Computed values

Q: What does HSE06@PBE give for BaCaZr2O6 (P4/mmm)?
A: The calculated min. direct gap is 5.478 eV.